We ran PET-OMAD-S (machine-learned potential) on NbTiZrN3 (No. 44) and found that its enthalpy of formation is -1.69 eV per atom.